{"compound": "amorphous InGaZnO4", "system": "O atom (neighbours Ga at 1.83 Å (which has 4 O), In at 2.18 Å (6 O), In at 2.21 Å (6 O); 3.71 Å from the defect) at an O vacancy holding one H (charge -1; as H on metal; the missing O was bonded to 1 In and 2 Ga; nearest metals Ga at 1.5 Å, Zn at 1.6 Å, Zn at 2.3 Å, Ga at 2.5 Å and Ga at 3.0 Å)", "method": "HSE06 on r2SCAN geometries", "remark": "such values missed their lab check; a learned potential made the glass; metals trap two of the electrons, and in HSE06 such forms are almost never as stable as charge +1", "¹⁷O quadrupole coupling constant (C_Q) [MHz]": 5.05, "electric field gradient asymmetry parameter": 0.42}
{"compound": "a-InGaZnO (In:Ga:Zn = 4:1:1)", "system": "O atom (bonded to 3 In and 1 Zn at 2.10 to 2.15 Å), defect-free, melt-quenched sample 1", "method": "LAK on r2SCAN geometries", "remark": "such values missed their lab check; a learned potential made the glass", "¹⁷O quadrupole coupling constant (C_Q) [MHz]": 2.19}
{"compound": "amorphous In-Ga oxide (In:Ga = 1:2)", "system": "O atom (bonded to 1 In and 2 Ga; 2.85 Å from the defect) at an O vacancy (charge +2; the missing O was bonded to 4 Ga; nearest metals Ga at 2.1 Å, Ga at 2.1 Å, Ga at 2.1 Å, Ga at 2.2 Å and Ga at 3.3 Å)", "method": "HSE06 on r2SCAN geometries", "remark": "such values missed their lab check; a learned potential made the glass; the sign means little, as η is near 1", "¹⁷O quadrupole coupling constant (C_Q) [MHz]": 4.92}
{"compound": "a-InGaZnO (In:Ga:Zn = 1:1:4)", "system": "O atom (bonded to 1 Ga and 3 Zn; 3.11 Å from the defect) at an O vacancy holding one H (charge +1; as H on metal; the missing O was bonded to 1 In, 1 Ga and 1 Zn; nearest metals In at 1.8 Å, Zn at 2.5 Å, Ga at 2.6 Å, In at 3.2 Å and Zn at 3.4 Å)", "method": "LAK on r2SCAN geometries", "remark": "such values missed their lab check; a learned potential made the glass", "¹⁷O quadrupole coupling constant (C_Q) [MHz]": -2.22}
{"compound": "a-InGaZnO (In:Ga:Zn = 3:1:2)", "system": "O atom (bonded to 1 In and 2 Zn; 2.93 Å from the defect) at interstitial H (charge -1; as a hydroxyl; nearest metals Zn at 2.2 Å, In at 2.4 Å, In at 2.6 Å, In at 2.7 Å and Ga at 3.0 Å)", "method": "LAK on r2SCAN geometries", "remark": "such values missed their lab check; a learned potential made the glass; metals trap two of the electrons, and in HSE06 such forms are almost never as stable as charge +1", "¹⁷O quadrupole coupling constant (C_Q) [MHz]": 2.40}
{"compound": "a-InGaZnO (In:Ga:Zn = 1:1:2)", "system": "O atom (bonded to 1 In, 1 Ga and 2 Zn at 1.82 to 2.27 Å), defect-free, melt-quenched sample 4", "method": "r2SCAN meta-GGA", "remark": "such values missed their lab check; a learned potential made the glass", "¹⁷O quadrupole coupling constant (C_Q) [MHz]": 3.19, "electric field gradient asymmetry parameter": 0.87}
{"compound": "a-InGaZnO (In:Ga:Zn = 1:4:1)", "system": "O atom (bonded to 3 Ga at 1.81 to 1.94 Å), defect-free, melt-quenched sample 2", "method": "r2SCAN with semicore states", "remark": "such values missed their lab check; a learned potential made the glass", "¹⁷O quadrupole coupling constant (C_Q) [MHz]": 3.66}
{"compound": "a-InGaZnO (In:Ga:Zn = 2:1:1)", "system": "O atom (bonded to 4 In at 2.09 to 2.23 Å), defect-free, melt-quenched sample 5", "method": "r2SCAN meta-GGA", "remark": "such values missed their lab check; a learned potential made the glass", "¹⁷O quadrupole coupling constant (C_Q) [MHz]": 2.17, "electric field gradient asymmetry parameter": 0.31}